Simulation summary

When monoclinic Hf$_2$Au$_8$Zn [C2/m, No. 12] is calculated with r²SCAN, the a-axis lattice constant is 8.112 angstrom, the b-axis length is 12.73 angstrom and the c lattice constant is 4.721 angstrom.

We ran r²SCAN on a rhodium-for-magnesium substitution (RhMg) in chalcopyrite magnesium germanium phosphide (12.5% Rh) and found that its a-axis lattice constant is 5.742 angstrom, its c lattice constant is 10.46 angstrom, its average distance from the dopant site to its 4 nearest neighbors is 2.305 angstrom and its relative change in mean atomic volume is -1.919 %.

We ran r²SCAN on tetragonal RuAl$_2$ [I4/mmm, No. 139] and found that its a-axis lattice constant is 3.122 angstrom and its c lattice constant is 8.447 angstrom.

When a tellurium-for-antimony substitution (TeSb) in tetragonal InAl$_3$As$_2$Sb$_2$ [P$\bar{4}$m2, No. 115] (1 in 8) is calculated with r²SCAN, the a-axis lattice constant is 4.280 angstrom, the c lattice constant is 12.06 angstrom, the average distance from the dopant site to its 4 nearest neighbors is 2.749 angstrom and the relative change in mean atomic volume is 0.627 %.

When tetragonal Cu$_2$ZnGaTe$_4$ [I$\bar{4}$2m, No. 121] is calculated with r²SCAN, the a-axis lattice constant is 5.956 angstrom and the c lattice constant is 12.16 angstrom.

When monoclinic Hf$_4$Pt$_{16}$AlNi$_{11}$ [Cm, No. 8] is calculated with r²SCAN, the a-axis lattice constant is 11.07 angstrom, the b-axis length is 11.07 angstrom and the c lattice constant is 7.925 angstrom.

We ran r²SCAN on a molybdenum-for-aluminum substitution (MoAl) in B2 nickel monoaluminide [Pm$\bar{3}$m, No. 221] (1 in 16) and found that its a-axis lattice constant is 2.873 angstrom, its average distance from the dopant site to its 8 nearest neighbors is 2.493 angstrom and its relative change in mean atomic volume is 1.252 %.

When a germanium-for-arsenic substitution (GeAs) in tetragonal Ag$_2$ZnAsS$_4$ [I$\bar{4}$, No. 82] (1 in 4) is calculated with r²SCAN, the a-axis lattice constant is 5.804 angstrom, the c lattice constant is 10.47 angstrom, the average distance from the dopant site to its 4 nearest neighbors is 2.242 angstrom and the relative change in mean atomic volume is -0.871 %.